Computed values

At the r²SCAN with HSE06 band edges level, the VRh–GaAs(110) interface (remark: this method failed its lab check) shows an electron barrier of 0.60 eV and a hole barrier of 0.63 eV. At the r²SCAN with HSE06 band edges level, the WSi₂–Si(110) interface, with interfacial Au (remark: this method failed its lab check) shows an electron barrier of 0.59 eV and a hole barrier of 0.53 eV. At the r²SCAN+rVV10 with HSE06 band edges level, a P6₃/m Nb₃Se₄(101̄0) contact to F4̄3m GaAs(110) (remark: this method failed a lab check: a barrier's change between two metals on one substrate) shows an electron barrier of 1.03 eV and a hole barrier of 0.28 eV. According to r²SCAN with HSE06 band edges, the WIr₃–CdS(0001̄) interface (remark: this method failed its lab check) has an electron barrier of 0.16 eV and a hole barrier of 2.01 eV.